First-principles data

Crystal; System; Method; Remark; Result
atomic H adsorbed on Si-terminated C54-TiSi2(111) precovered with 5.9 I per nm²; in-plane cell area 1.36 nm²; rev-vdW-DF2; "the surface itself rearranges; the layer has a lower arrangement that the search missed"; "net Bader charge on the adsorbate -0.62 e; work function change on adsorption -0.11 eV; highest harmonic wavenumber of the adsorbate 2019 cm-1"
aqueous Ge–Ge hydrolysis of the germanium model cluster Ge(GeH3)(OH)2–GeH3; 6 additional explicit water molecules, pure water, direct pathway without an adduct; LC-ωPBE-D3(BJ)/SMD//B3LYP-D4; "this method missed its lab check; ωB97M-V's barriers for Ge and SiGe are far above those from measured etch rates"; "Gibbs energy barrier at 25 °C (largest rise from the reactants or any minimum reached first) 141.8 kJ/mol; log10 of the Eyring rate per bond in s⁻¹ (25 °C, in pure water) -12.0"